First-principles data

Compound; Symmetry; Case; Method; Remark; Result
amorphous oxide of In and Zn in the atomic ratio 2:1; -; In atom (bonded to 6 O at 2.13 to 2.27 Å), defect-free, quenched sample 4; HSE06 on r²SCAN geometries; "such values missed their lab check, which had only other elements; a learned potential made the glass"; QCC C_Q for In-115 202 MHz
freestanding HfO2 membrane with (111) faces and 6 cation layers, derived from the polar oIII polymorph (Pca2_1); -; polar axis c, with 1 × (OH⁻ added on the positive face and H⁺ added on the negative face), doped with 2 N for O and 1 O vacancy per 45 Å² cell, dopants in the middle layers; r²SCAN+rVV10; "not checked against measurements; the doped film is only metastable"; ΔE_sol (reactant NH3, product H2O) 3.344 eV per N
abstraction reaction RuH2(PF3)4 + H → RuH(PF3)4 + H2 in the gas phase; -; -; ωB97M-V//ωB97X-D3(BJ); -; "quantum tunnelling correction factor at 100 °C from the Eckart model for the highest transition state 1.1; quantum tunnelling correction factor at 200 °C from the Eckart model for the highest transition state 1.1; quantum tunnelling correction factor at 300 °C from the Eckart model for the highest transition state 1.1; quantum tunnelling correction factor at 400 °C from the Eckart model for the highest transition state 1"
amorphous InGaZnO4 of low density (5.24 g/cm³); -; "Zn atom (with a share of the trapped electrons; neighbours O at 2.01, 2.02 and 2.03 Å; nearest metal Zn at 2.56 Å; 1.86 Å from the defect) at an O vacancy with one H 3.7 Å away (charge -1; as H on metal; the missing O was bonded to 1 In and 2 Zn; the metals nearest to the vacant site are In at 1.7 Å, Zn at 1.8 Å, Zn at 1.9 Å, Zn at 2.5 Å and Zn at 3.2 Å)"; HSE06 on r²SCAN geometries; "such values missed their lab check; a learned potential made the glass; metals trap two of the electrons, and in HSE06 such forms are almost never as stable as charge +1"; "⁶⁷Zn NMR quadrupolar coupling parameter C_Q -10.8 MHz; EFG asymmetry parameter η 0.84"
hexagonal niobium diboride; P6/mmm, #191; palladium diffusion by exchange with a vacancy, on Nb's site, paired with a vacancy of Nb; RPBE on r²SCAN geometries; "not checked against measurements; an upper bound; activation energies built on it missed their lab check"; "Em in the (001) plane 4.83 eV; upper bound on the migration barrier for three-dimensional diffusion 7.53 eV; maximum saddle-point energy of the dopant-moving jumps, with the lowest dopant–vacancy pair as zero 0.64 eV"
α-cristobalite SiO2(101) with 4.9 single silanols per nm²; -; "reaction O-Si(OEt)3* + H2 → O-SiH(OEt)2* + EtOH (co-reactant's ligand exchange; following O-H* + Si(OEt)4 → O-Si(OEt)3* + EtOH; the grafted Si is bonded to one O of the surface), 1.63 nm² cell"; r²SCAN+rVV10; this method missed its lab check on barriers; "energy barrier relative to the adsorbed reactants 2.05 eV; E(TS) − E(separated reactants) 1.99 eV; transition-state energy relative to the adsorbed products 1.19 eV; largest energy rise from any state to any later state along the reaction coordinate, including product desorption 2.05 eV"
W; Pm-3n; dissolved Fe; optB86b-vdW on r²SCAN geometries; the same calculation in r2SCAN missed its lab check on differences between solutes; equilibrium vacancy-mechanism diffusion activation energy Q, measured from its lowest-energy site 6.33 eV
the reaction Al(C2H5)2(Cp)* → Al(C2H5)2* + (Cp)* on Al-terminated θ-CuAl2(001); -; -; harmonic transition-state theory on r²SCAN+rVV10//rev-vdW-DF2; "the same calculation in rev-vdW-DF2 missed its lab check on barriers; an adsorbate's ring lies on the surface, and has nearly left its metal"; "log10 k_fwd (s⁻¹) at 200 °C 10.1; log10 k_fwd (s⁻¹) at 300 °C 10.7; log10 k_fwd (s⁻¹) at 400 °C 11.1"
atomic N adsorbed on bare tetragonal SrTiO3(001), TiO2-ended; -; coverage 0.83 per nm²; r²SCAN+rVV10; "the real surface's reconstruction is left out; a bond of the surface opens"; "shortest bond from adsorbate N to surface Sr 2.91 Å; shortest bond from adsorbate N to surface Ti 2.09 Å; shortest bond from adsorbate N to surface O 1.30 Å"
HCOOH* dissociating to HCO* + OH* on Mo(110) carrying 2.3 preadsorbed (Cp) per square nanometre; -; 1.75 nm² cell; optB88-vdW//rev-vdW-DF2; "the same calculation in rev-vdW-DF2 missed its lab check on clean surfaces' barriers; any barrier to entering the layer is left out"; transition-state energy referenced to the vapor-phase reactant -1.57 eV
amorphous oxide of In and Zn in the atomic ratio 5:1; -; O atom (bonded to 3 In and 1 Zn at 1.94 to 2.27 Å), defect-free, quenched sample 7; r2SCAN; "such values missed their lab check; a learned potential made the glass"; "¹⁷O QCC (C_Q) -2.95 MHz; EFG asymmetry parameter η 0.40"
4H-silicon carbide; P6_3mc, #186; Al_{C} defect, 4H polytype, hexagonal (h) C site, charge +4, 1 unpaired electron, Al relaxed off the site, like an interstitial beside a vacancy, no free-carrier scattering, averaged over directions; PBEsol (partly with r²SCAN force constants) + T-matrix and Boltzmann transport; "the same calculation in r2SCAN missed its lab check on dopants that give free carriers; the defect's scattering is probably a little low; leaves out scattering by the defect's spin or reorientation; rough, as it's largely extrapolated to long waves; rough, as its electronic state depends on the k-points; sensitive to a small gap between the defect's levels"; phonon thermal conductivity at 300 K and a defect density of 1 × 10²¹ cm⁻³ 39.1 W m⁻¹ K⁻¹
a Ga dangling bond (backed by three N) near the interface of SiO2 on the polar faces of GaN; -; 0.7 Å into the GaN from interface 1, the Ga face, (0001), of GaN against SiO2, total charge 0, reaction: Ga• + NH3 → Ga-NH2 + H; r²SCAN+rVV10; "one path at one site in one model; the released atom ends up bonded, not free; only one step of a longer route, starting from an intermediate; not checked against measurements"; "activation energy of the forward reaction 1.40 eV; ETS − EFS 0.32 eV; ΔE_rxn 1.08 eV"
gas-phase proton-transfer reaction RhF6 + CH3OH → Rh(CH3O)F5 + HF; -; -; transition-state theory with Eckart tunneling on ωB97M-V//ωB97X-D3(BJ); "this method missed its lab check on rates; in ωB97M-V at 300 °C it's limited by collisions, so only an upper bound; a structure keeps a stray imaginary mode; needs a change of spin, so may be far slower; overstated, as the saddle lies below the reactants"; "lg(k/cm³ molecule⁻¹ s⁻¹) for reaction on the quartet spin surface at 100 °C and p → ∞ -9.4; lg(k/cm³ molecule⁻¹ s⁻¹) for reaction on the quartet spin surface at 200 °C and p → ∞ -9.3; lg(k/cm³ molecule⁻¹ s⁻¹) for reaction on the quartet spin surface at 300 °C and p → ∞ -9.3; lg(k/cm³ molecule⁻¹ s⁻¹) for reaction on the quartet spin surface at 400 °C and p → ∞ -9.3"
(Zn, Mo)-codoped w-GaN with Zn on 37.5% and Mo on 12.5% of cation sites; -; stress-free, one quasi-random Ga24Zn18Mo6N48 cell; r²SCAN+rVV10; -; "V per cation 23.68 Å³; axial ratio c/a 1.618; mean wurtzite internal parameter u 0.3782; overall spin moment of the cell obtained from a parallel-spin initial guess 1 Bohr magnetons"
bixbyite indium oxide; Ia-3, #206; nearest-neighbor Ga_{In}–O_{i} pair, charge +1, spin 1/2, on the In site with 6 O at a mean 2.19 Å, about C1 symmetry, nucleus: Ga with 6 O at 1.90 to 2.21 Å, part of the defect, 2.01 Å from the atom with the most spin; PBEsol on HSE06 geometries; -; "⁶⁹Ga nuclear quadrupole coupling eQV_zz/h 24.0 MHz; net unpaired spin inside the atomic Voronoi polyhedron -0.004 electrons"